Simulation summary

* HfZr3Si4 (Pm): GGA-PBEsol D_calc 6.832 g/cm³, average distance from each atom to its closest neighbor 2.584 Å, lattice parameter a 5.260 Å, unit-cell edge length b 3.770 Å, lattice parameter c 6.918 Å, lattice angle β of the conventional cell 90.10 degrees